Crystal, Space group, Case, Theory, Remark, Result, experiment
Fe3PtNi2, C2/m, -, EAM (force field), -, volume 12 Å³/atom, -
B1 AlN, -, -, HSE06 hybrid DFT, -, theoretical band gap 6.0 eV, "AlN (phase not stated): band gap = 5.9 eV (298 K, listed as indirect)"
Ba2S3, I41md, "(110) surface, 6.2 Å film", GGA-PBEsol, -, ionization potential 4.0 eV, -
In2TeSe, Cm, "free-standing 2D crystal, 1L", PBE+D3(BJ), -, formation energy -0.3 eV/atom, -
Sr2H3I, P-3m1, "neutral H-site vacancy (V_H) (12-fold site), 24-atom supercell", GGA-PBE, -, mean outward shift of the defect site's first shell of neighbours -0.010 Å; largest shift of a host atom 0.059 Å, -
Ag5Pb2O6, P-31m, "Al at the Pb position (Al_Pb), Al doping level: 16.7%", r2SCAN meta-GGA, -, density of states within about 0.4 eV of the Fermi level 0.082 states/eV per atom, -
TaW, Cmme, "(010) surface plane, 4.6 Å thick", DFT-LDA, doubtful: it includes the strain energy of another functional's geometry, surface energy 3.1 J/m2, -
Hf4CN, Cmmm, "(010) surface plane, 7.6 Å thick", GGA-PBE, -, surface energy 2.1 J/m2, -
ZrTiN2, R-3m, "(10-10) surface plane, 3.6 Å thick", RPBE, doubtful: it includes the strain energy of another functional's geometry, surface energy 2.4 J/m2, -
HfWTi2O8, Cmm2, "In at the Ti position (In_Ti) (site 2 of 2), on 1 of 4 sublattice sites", GGA-PBEsol, -, substitution energy 3.7 eV, -
W4Se7Te, P3m1, "neutral W-site vacancy (V_W) (site 3 of 4), pure-element reservoirs, 36-atom supercell", MACE-MPA-0+D3(BJ) (machine-learned potential), -, formation energy 3.2 eV, -
L12 FePd3, Pm-3m, "(111) surface plane, 4.5 Å thick", LDA (VWN), -, magnetic moment 1.0 μB/atom, -